DFT results

crystal, space group, system, theory, remark, result
GaBP2, R3m, -1.5% biaxial strain in the (0001) plane, r²SCAN, without LO-TO splitting, maximum zone-center phonon frequency (no LO-TO splitting) 732 1/cm
InBP2, R3m, -, PET-MAD-S 1.6 (machine-learned potential), -, shear modulus (VRH average) 49.49 GPa; Young's modulus (Voigt–Reuss–Hill average) 125.1 GPa; elastic constant C11 132.6 GPa; elastic constant C12 44.57 GPa; elastic constant C13 58.39 GPa; elastic constant C33 241.8 GPa